Computed values

G₀W₀@r²SCAN (with r²SCAN's spin-orbit coupling added) run on rhombohedral InBO3 [R3] finished: calculated spin-orbit-corrected G0W0 minimum direct gap = 5.14 eV, lowest direct bandgap relative to the fundamental bandgap (one-shot GW with spin-orbit interaction) = 0.34 eV
r2SCAN run on triclinic Li3Mg2Zn7In3Se2S13 [P1] finished: formation enthalpy = -1.1 eV per atom
r2SCAN run on orthorhombic Ti6AlSnO (010) [Pmn2_1] finished: surface energy per unit area = 1.7 J m-2
r2SCAN run on B2O3 [P-6], no spin finished: formation enthalpy = -2.5 eV per atom [experiment: B2O3 (phase not stated): formation enthalpy -1272.8 kJ/mol (298 K)]
r²SCAN+rVV10, against HSE06's band edges run on orthorhombic Sc2SnSe4 [Pnma], interstitial H atom finished: defect donor level below the conduction band edge = 0.43 eV, acceptor ionization energy ΔEA from the valence band edge = 1.06 eV, deepest defect energy level (above the VBM or below the CBM, whichever is closer) = 0.43 eV, H⁺ interstitial formation energy at the valence band edge = 0.52 eV
HSE06 run on trigonal Si2C2O3F6 [P321] finished: calculated E_gap = 8.1 eV
r2SCAN run on rhombohedral Zr6In4C3H2 [R3m] finished: Wulff-shape surface energy Σγ_hkl A_hkl/ΣA_hkl = 0.87 J m-2, area fraction of the dominant facet family in the Wulff shape = 61 %, equilibrium crystal shape (ECS) flatness = 2.86, elongation of the Wulff shape = 1, ECS sphericity = 0.72, formation energy ΔEf for a 5 nm crystallite = -0.585 eV per atom
r2SCAN run on rhombohedral Ir3Te2Se6 [R-3] finished: formation enthalpy = -0.3 eV per atom
an optimally tuned hybrid (PBE-based) run on monoclinic TlSbO4 [P2_1/c] finished: optimally tuned short-range exact-exchange fraction = 19.4 %, ⟨r²⟩ − ⟨r⟩² of the Wannier function used for tuning = 0.94 Å²
r2SCAN run on trigonal Hf3GaPbB3 [P321] finished: net spin moment = 0.0 μB per atom
HSE06 run on RaSrSi2N4 [P21/c] finished: calculated Eg^dir = 3.74 eV
HSE06 run on Na2CdGeS4 [I-4] finished: calculated Eg^dir = 3.41 eV, calculated band gap with SOC = 3.41 eV
r2SCAN run on AgPaO3 [R-3c], (11-20) surface finished: surface energy per unit area = 1.1 J m-2
r2SCAN run on monoclinic In2Mo3O12 [C2/c] finished: ρ_calc = 5.40 g/cc, decomposition energy (negative if stable) = 53 meV per atom, cohesive energy of the solid = 5.27 eV per atom
r2SCAN run on orthorhombic CsMg4B3N6 [Immm] finished: formation enthalpy = -1.0 eV per atom
r2SCAN run on trigonal Zr16Co4As17 [P-3m1] finished: mean atomic volume = 19 Å^3/atom